At the ωB97X-D3(BJ) level, the gas-phase oxidative addition Rh(C2H4)Cp + SiHCl3 → RhH(SiCl3)(C2H4)Cp shows a q_Hirshfeld(Rh) in the first reactant of 0.31 e, a Si–H interatomic distance for the bond undergoing reaction in the second reactant of 1.47 Å, a Mayer bond index for the Si-H bond that reacts in the second reactant of 0.94 and a Hirshfeld atomic charge q(Si) in the second reactant of 0.35 e.